With SCAN, we obtain for Sr2TiSnO6 in P4/mmm (remark: doubtful) an electron band mass of 0.70 m_0.
Calculations on AlB3N2As2 in Pmm2, No. 25 with rVV10 (remark: doubtful: the gap is so narrow that the bands may be inverted) yield an electron band mass of 0.53 m_0.
With WC, we obtain for Li8SnO6 in R-3 (at 9 GPa) an electron band mass of 0.64 m_0.
Calculations on Cu2ScGaO4 in P-3m1, No. 164 with r2SCAN yield an electron band mass of 0.49 m_0.
Calculations on InGa4ScN6 in P3m1, No. 156 with PBEsol yield an electron band mass of 0.18 m_0.
With PBEsol, we obtain for Al2PAs in Cm, No. 8 (remark: doubtful) an electron band mass of 0.31 m_0.
With r2SCAN, we obtain for ZrSnGeSi3N8 in R3m, No. 160 (+1.2% uniaxial strain along [0001]) an electron band mass of 0.20 m_0.
Calculations on GeSi3 in P3m1, No. 156 (-1.5% biaxial strain in the (0001) plane) with PBE yield an electron band mass of 0.24 m_0.